Calculated properties

compound & symmetry & case & method & remark & result \\
\hline
beta-Si$_3$N$_4$ & - & Ir$_{Si}$, spin-polarized, total moment 0 μB at charge state +1 and 1 μB at charge state 0 & DD-r2SCAN & such values missed their lab check & Franck–Condon energy E$_{FC}$ in final charge state +1, from the ground-state geometry of initial charge state 0 0.77 eV; Huang–Rhys factor for lattice relaxation after the charge-state change 0 → +1, evaluated in charge state +1 16; effective harmonic phonon energy of the q = +1 potential energy curve in the +1/0 configuration coordinate diagram 38 meV; Franck–Condon energy E$_{FC}$ in final charge state 0, from the ground-state geometry of initial charge state +1 0.82 eV; Huang–Rhys factor for lattice relaxation after the charge-state change +1 → 0, evaluated in charge state 0 17; effective harmonic phonon energy of the q = 0 potential energy curve in the +1/0 configuration coordinate diagram 40 meV \\
monoclinic HfO2 & P21/c & Hg on Hf's site, net spin 1 μB at charge -1 and 0 μB at charge -2 & DD-r2SCAN & such values missed their lab check & Franck–Condon energy E$_{FC}$ in final charge state -1, from the ground-state geometry of initial charge state -2 0.84 eV; Huang–Rhys factor for lattice relaxation after the charge-state change -2 → -1, evaluated in charge state -1 26; effective harmonic phonon energy of the q = -1 potential energy curve in the -1/-2 configuration coordinate diagram 25 meV; Franck–Condon energy E$_{FC}$ in final charge state -2, from the ground-state geometry of initial charge state -1 0.98 eV; Huang–Rhys factor for lattice relaxation after the charge-state change -1 → -2, evaluated in charge state -2 31; effective harmonic phonon energy of the q = -2 potential energy curve in the -1/-2 configuration coordinate diagram 25 meV \\